Calculated properties

When C$_{4}$LiN$_{4}$Tl (space group P$\bar{4}$3m) is calculated with G0W0 from r2SCAN, the one-shot GW band gap adopted for the impact-ionization rate calculation is 8.13 eV, the onset energy of fast impact ionization for holes (G0W0) is 16.3 eV and the hot-electron lifetime 15 eV above the conduction band edge (G0W0) is 2.13 fs.